Simulation summary

* Pt2NiCu3 in Cm: GGA-PBEsol volume 12.5 Å3/atom
* TaWMo2P4 in P-6m2: GGA-PBE formation energy from the elements -0.08 eV per atom
* In5TlBi6 in P-4m2: DFT-LDA (remark: without LO-TO splitting) highest-frequency Γ mode without LO–TO splitting 122 cm^-1
* In4Te2SeS in P3m1, ordered, space group P3m1, 0% unlike pairs: PBE+D4 (remark: doubtful: it includes the strain energy of another functional's geometry) energy measured from that of the P3m1 ordering with an unlike-pair fraction of 25% -1.941 meV/atom
* Ta3Ga2 in P4/mbm: GGA-PBE volume 16.9 Å3/atom
* MgCdS10 in C2/m: DFT-LDA (remark: doubtful: it includes the strain energy of another functional's geometry) formation energy from the elements -0.20 eV per atom
* N2OI in R-3m: DFT-LDA average DOS within approximately ±0.2 eV of the Fermi level 0.454 states/eV per atom
* In3Al3PAs5 in P3m1: PET-OMat-S (machine-learned potential) volume 25.9 Å3/atom
* HfZrSe4, two-dimensional structure, in-plane ε_xx = ε_yy = +1%: GGA-PBE average nearest-neighbor distance 2.695 Å, geometric thickness (center to center of the outermost atoms) 3.127 Å, minimum first-shell coordination distance d_min of Zr 2.712 Å, distance from Zr to its farthest first-shell neighbor 2.715 Å
* YTlGe in Cmcm: MACE-MPA-0 (machine-learned potential) (remark: without LO-TO splitting) highest-frequency Γ mode without LO–TO splitting 136 cm^-1
* Pt2IrNiSi4 in Pm: GGA-PBEsol average distance from the Ir site to its 10 nearest neighbors 2.595 Å
* GeZrO3 in Pm-3m: DFT-LDA theoretical E_g^dir 1.812 eV